Calculated properties

According to r²SCAN (on a learned potential's structures, which DFT didn't relax again where its forces were small, with any size correction from that potential's own relaxations), rocksalt tantalum monocarbide (Fm3̄m) (ion: C, by: vacancy, directions: 1) has a migration barrier for C by vacancies along the easiest path of 3.85 eV.